r2SCAN meta-GGA gives Co (cobalt) (P6_3/mmc) (in tension along [10-10], other stresses relaxed) (remark: past the first instability in PBEsol) a Cauchy stress at 16.2% tensile strain of 21.5 GPa, a Cauchy stress at 16.9% tensile strain of 21.8 GPa, a Cauchy stress at 17.5% tensile strain of 22.2 GPa, a Cauchy stress at 20% tensile strain of 23.4 GPa, a Cauchy stress at 22.5% tensile strain of 23.8 GPa and a Cauchy stress at 25% tensile strain of 23.5 GPa.
DFT (PBEsol) gives HfSi2 (hafnium disilicide) (Cmcm) (C49 structure, axes c < a < b, in tension along [100], other stresses relaxed) (remark: past the first instability in r2SCAN) a Cauchy stress at 12.5% tensile strain of 18.4 GPa, a Cauchy stress at 15% tensile strain of 20.4 GPa, a Cauchy stress at 17.5% tensile strain of 21.6 GPa, a Cauchy stress at 20% tensile strain of 22.1 GPa, a Cauchy stress at 20.6% tensile strain of 22.0 GPa and a Cauchy stress at 21.2% tensile strain of 21.9 GPa.
RPBE gives TaSi2 (P6222) (C40 structure, in tension along [10-10], other stresses relaxed) a Cauchy stress at 15% tensile strain of 22.8 GPa, a Cauchy stress at 17.5% tensile strain of 22.5 GPa and a Cauchy stress at 20% tensile strain of 21.0 GPa.
DFT (PBEsol) predicts that Re (rhenium) (P6_3/mmc) (in tension along [2-1-10], other stresses relaxed) (remark: in r2SCAN the structure is unstable, or nearly so, even before it's strained; the structure may change to another form before the highest stress) has a Cauchy stress at 17.5% tensile strain of 19.9 GPa.
r2SCAN meta-GGA gives VAl3 (vanadium trialuminide) (I4/mmm) (D022 structure, in tension along [100], other stresses relaxed) (remark: run without spin, though a magnetic state lies lower at the highest stress) a Cauchy stress at 1% tensile strain of 2.02 GPa, a Cauchy stress at 2.5% tensile strain of 5.02 GPa, a Cauchy stress at 5% tensile strain of 9.80 GPa, a Cauchy stress at 7.5% tensile strain of 14.2 GPa, a Cauchy stress at 10% tensile strain of 17.9 GPa and a Cauchy stress at 12.5% tensile strain of 20.6 GPa.
DFT (PBEsol) gives ordered Pd-for-Mo substitution (1 per 16 Mo sites) in Mo (molybdenum) (Im-3m) (neutral Mo15Pd cell of symmetry Pm-3m, in tension along [100], other stresses relaxed) a Cauchy stress at 1% tensile strain of 3.15 GPa, a Cauchy stress at 2.5% tensile strain of 7.49 GPa, a Cauchy stress at 5% tensile strain of 13.8 GPa, a Cauchy stress at 7.5% tensile strain of 18.6 GPa, a Cauchy stress at 10% tensile strain of 21.5 GPa and a Cauchy stress at 11.2% tensile strain of 22.0 GPa.
RPBE predicts that Mo3Al (Pm-3n) (Cr3Si-type structure, in tension along [110], other stresses relaxed) has a Cauchy stress at 1% tensile strain of 2.74 GPa, a Cauchy stress at 2.5% tensile strain of 6.57 GPa, a Cauchy stress at 5% tensile strain of 12.3 GPa, a Cauchy stress at 7.5% tensile strain of 17.0 GPa, a Cauchy stress at 10% tensile strain of 20.8 GPa and a Cauchy stress at 12.5% tensile strain of 23.7 GPa.
DFT (PBEsol) predicts that ZnSe (zinc selenide) (F-43m) (in tension along [111], other stresses relaxed) has a Cauchy stress at 1% tensile strain of 0.98 GPa, a Cauchy stress at 2.5% tensile strain of 2.46 GPa, a Cauchy stress at 5% tensile strain of 4.84 GPa, a Cauchy stress at 7.5% tensile strain of 7.04 GPa, a Cauchy stress at 10% tensile strain of 8.92 GPa and a Cauchy stress at 12.5% tensile strain of 10.2 GPa.
r2SCAN+rVV10 predicts that BN (P63/mmc) (layered hexagonal structure, in tension along [10-10], other stresses relaxed) has a Cauchy stress at 15% tensile strain of 89.0 GPa, a Cauchy stress at 17.5% tensile strain of 90.7 GPa, a Cauchy stress at 20% tensile strain of 89.0 GPa and a Cauchy stress at 22.5% tensile strain of 82.0 GPa.